Simulation summary

GaAl4As4P in I-4 was studied in PBEsol, where its E_f equals -0.43 eV/atom.